HSE06 predicts that the Ge_In–Zn_In pair in bixbyite In2O3 (charge +1, spin 1/2, on the In site with 6 O at a mean 2.18 Å and the In site with 6 O at a mean 2.19 Å, about C1 symmetry, nucleus: Ge with 6 O at 1.89 to 1.98 Å, part of the defect, 5.23 Å from the atom with the most spin) (remark: a lower, rearranged state exists; the isotropic part lacks core polarization) has a principal ⁷³Ge hyperfine value (smallest in size) of 0.16 MHz, a principal ⁷³Ge hyperfine value (middle in size) of 0.23 MHz and a principal ⁷³Ge hyperfine value (largest in size) of 0.25 MHz.

HSE06 predicts that the N_O–V_O pair in rutile GeO2 (charge 0, spin 1/2, about C2v symmetry, nucleus: Ge with 5 O at 1.83 to 1.87 Å, with the most spin) (remark: this charge is never the stable one; the isotropic part lacks core polarization) has a principal ⁷³Ge hyperfine value (smallest in size) of -143 MHz, a principal ⁷³Ge hyperfine value (middle in size) of -143 MHz and a principal ⁷³Ge hyperfine value (largest in size) of -159 MHz.

HSE06 predicts that the point defect Cu_Ge in Ge-I (at the measured lattice, charge -1, spin 1, about C3v symmetry, nucleus: Ge with 4 Ge at 2.45 to 2.46 Å, 3.96 Å from the atom with the most spin, mean of 6 alike) (remark: the ground state is unsure; probably depends on the cell's size; sensitive to the k-mesh; rough, as it's sensitive to the k-mesh; the isotropic part lacks core polarization) has a principal ⁷³Ge hyperfine value (smallest in size) of -1.95 MHz, a principal ⁷³Ge hyperfine value (middle in size) of -2.24 MHz and a principal ⁷³Ge hyperfine value (largest in size) of -5.83 MHz.

HSE06 predicts that Pt on Si's site in zinc-blende SiGe in F-43m (an ordered alloy, charge +1, spin 1/2, about C3v symmetry, nucleus: Ge with 3 Si at 2.39 to 2.40 Å and 1 Pt at 2.42 Å, 2.42 Å from the atom with the most spin) (remark: sensitive to the k-mesh; the isotropic part lacks core polarization) has a principal ⁷³Ge hyperfine value (smallest in size) of -28.7 MHz, a principal ⁷³Ge hyperfine value (middle in size) of -28.7 MHz and a principal ⁷³Ge hyperfine value (largest in size) of -64.0 MHz.

HSE06 gives the C_O–Ge_Zr pair in monoclinic O2Zr (charge +1, spin 1/2, on the O site with 4 Zr at a mean 2.21 Å, about C1 symmetry, nucleus: Ge with 3 O at 1.78 to 1.81 Å and 1 C at 1.90 Å, part of the defect, 1.9 Å from the atom with the most spin) (remark: this charge is never the stable one; the isotropic part lacks core polarization) a principal ⁷³Ge hyperfine value (smallest in size) of 26.3 MHz, a principal ⁷³Ge hyperfine value (middle in size) of 29.7 MHz and a principal ⁷³Ge hyperfine value (largest in size) of 31.1 MHz.